First-principles data

When the (11-20) 180° domain wall in wurtzite ZnO (the armchair inversion boundary, at -1% biaxial strain across the polar axis) is calculated with LDA on r2SCAN+rVV10 geometries (remark: not checked against measurements), the wall energy is 232.6 mJ/m² and the barrier to domain-wall propagation by one step, whole wall moving together is 167.8 mJ/m².